DFT results

- ordered TaSe₀.₇₅S₁.₂₅ (space group Cm): r2SCAN+D3(BJ) compression modulus 45 GPa
- Y₄BSeS₂ (space group Cmmm): HSEsol compression modulus 93 GPa